First-principles data

pristine monoclinic ZrO2(-111), surface Zr atom (bonded to 6 O, and to O of the adsorbate; 1.3 Å below the adsorbate-free surface's top heavy atom) beside intact adsorbed H2O2, adsorbed at a surface density of 0.75 × 10¹⁴ per cm²
functional: r²SCAN ΔSCF on r²SCAN+rVV10 geometries
remark: its lab check passed, but had no case like this; at best metastable, as a reacted form is lower; less sure for a transition metal in a compound
ΔBE(Zr 3d5/2) vs. the substrate peak: 0.00 eV
ΔBE_initial(Zr 3d5/2) vs. substrate peak: -0.08 eV
core-hole screening contribution to the Zr 3d5/2 BE shift relative to the substrate signal: 0.08 eV